First-principles data

One impact of a neutral 35 eV Ar atom on amorphous SiO$_{2}$ grafted with 4.1 Si-CH$_{3}$ per nm² (incident along the normal, on a line that passes 0.98 Å from H 1.2 Å above the top and 1.54 Å from H 1.4 Å above the top, slab at 0 K) was studied in r²SCAN molecular dynamics (remark: not checked against measurements; the total energy wasn't well conserved; one trajectory, not a mean; a learned potential made the glass), where its kinetic energy of the reflected argon atom equals 1.11 eV and its fraction of incident energy retained by the reflected Ar equals 3.2 %.